According to rev-vdW-DF2//r2SCAN+rVV10, the reaction Ru(tmm)(CO)3 → Ru(tmm)(CO)2* + CO (Ru(tmm)(CO)3 = tricarbonyl(trimethylenemethane)ruthenium) on aminated m-HfO2(001) with 3.8 bridging NH2/nm² and 3.8 bridging OH/nm² (A = 1.06 nm² per cell) (remark: not checked against measurements; the slab has a lower form) has a reaction energy (from the separated reactants to the adsorbed products) of 0.75 eV, a reaction energy (from the separated reactants to the separated products) of 1.04 eV, a reaction energy (from the separated reactants to the separated products, with the surface annealed) of 0.92 eV and a desorption energy of the gaseous product of 0.29 eV. At the transition-state theory on rev-vdW-DF2//r2SCAN+rVV10 level, the reaction O-[C5H10F3Si]* + Ru(EtCp)2 → O-Ru(EtCp)* + [C5H10F3Si]EtCp (Ru(EtCp)2 = bis(ethylcyclopentadienyl)ruthenium) at a full inhibitor layer of (dimethylamino)dimethyl(3,3,3-trifluoropropyl)silane (bound by SiMe2(C2H4CF3)(NMe2) + H* → SiC5H10F3* + C2H7N; 2.1 per nm²), less one molecule per cell, on OH-terminated amorphous SiO2 (4.1 OH nm⁻²) (supercell area 1.45 nm², p_gas = 10 Pa) (remark: not checked against measurements; a higher saddle may lie on the way; an unconfirmed saddle; one patch of a glass that a learned potential made; the slab has a lower form; with estimated vibrations) shows a log10 of the rate constant of the reaction from the adsorbed state in s⁻¹ (250 °C) of -25.3. At the RPBE//r2SCAN+rVV10 level, the reaction CoCp(CO)2 → Co(C5H5)(CO)* + CO (CoCp(CO)2 = dicarbonyl(cyclopentadienyl)cobalt) on TiN(111) with a full monolayer of O at the next-layer N lattice sites and 1/3 ML H bonded to O (A = 0.93 nm² per cell) (remark: not checked against measurements) shows a reaction energy (from the separated reactants to the separated products) of 2.16 eV. At the transition-state theory on optB88-vdW//r2SCAN+rVV10 level, dimethylbis(methylcyclopentadienyl)hafnium adsorbed on a full inhibitor layer of aniline (bound by aniline → C6H6N* + ½ H2; 2.7 per nm²) on W(110) (clean surface) (A = 1.48 nm² per cell) (remark: not checked against measurements; with estimated vibrations) shows a Arrhenius activation energy of molecular desorption (250 °C) of 0.92 eV, a log10 of the rate constant of molecular desorption in s⁻¹ (150 °C) of 7.4, a log10 of the rate constant of molecular desorption in s⁻¹ (250 °C) of 9.5 and a log10 of the rate constant of molecular desorption in s⁻¹ (350 °C) of 10.9. At the transition-state theory on rev-vdW-DF2//r2SCAN+rVV10 level, HfCl4 adsorbed on a full inhibitor layer of 1,3-diisopropylimidazol-2-ylidene (bound by IiPr → C9H15N2* + ½ H2; 1.9 per nm²) on bare Ru(0001) (1.57 nm² cell) (remark: not checked against measurements; with estimated vibrations) shows a log10 of the rate constant of molecular desorption in s⁻¹ (150 °C) of 12.8. According to transition-state theory on r2SCAN+rVV10, the reaction [C8H17O3P]H* + Ru(EtCp)2 → [C8H17O3P]Ru(EtCp)* + EtCpH (Ru(EtCp)2 = bis(ethylcyclopentadienyl)ruthenium) at a full inhibitor layer of octylphosphonic acid (bound by OctPO3H2 → PC8H18O3* + ½ H2; 5.4 per nm²) on Cu(111) (clean surface) (supercell area 1.48 nm², p_gas = 10 Pa) (remark: not checked against measurements; from a constrained structure, not a true saddle; with estimated vibrations) has a log10 of the prefactor of the reaction from the adsorbed state in s⁻¹ (250 °C) of 13.9 and a log10 of the rate constant of the reaction from the adsorbed state in s⁻¹ (250 °C) of -95.9.